Computed values

TaWSe4 (P-6m2, #187) by optB88-vdW -> electronic DOS in a window of about ±0.2 eV centered on the Fermi energy 0.431 states/eV per atom
TaWO4 (Cmmm, #65) by PBE -> electronic DOS in a window of about ±0.2 eV centered on the Fermi energy 0.510 states/eV per atom
SrSnPb2 (P4/mmm, #123) by r²SCAN+D3(BJ) (remark: doubtful) -> electronic DOS in a window of about ±0.2 eV centered on the Fermi energy 0.391 states/eV per atom, Fermi-surface average of v_F 4.931 10⁵ m/s
Cu (copper) by PBE -> electronic DOS in a window of about ±0.2 eV centered on the Fermi energy 0.298 states/eV per atom, Fermi-surface average of v_F 10.91 10⁵ m/s
IrCoNi2Al4 (Pmmm) by r2SCAN -> electronic DOS in a window of about ±0.2 eV centered on the Fermi energy 0.438 states/eV per atom
CuH4GaO4 (P2/m, #10) by PBE+D3(BJ) (remark: doubtful) -> electronic DOS in a window of about ±0.2 eV centered on the Fermi energy 0.133 states/eV per atom
Ti3VC2N2 (R3m), -4.5% biaxial strain in the (0001) plane, other dimensions held by r2SCAN -> electronic DOS in a window of about ±0.2 eV centered on the Fermi energy 0.364 states/eV per atom, strain energy E_s 95.49 meV/atom, average of the two in-plane principal stresses (tension taken as positive) -38.69 GPa
TaVCN (Pmm2, #25), -1.5% uniaxial strain parallel to [100] by PBE -> electronic DOS in a window of about ±0.2 eV centered on the Fermi energy 0.670 states/eV per atom, strain energy E_s 5.324 meV/atom, uniaxial stress (tension positive) -11.25 GPa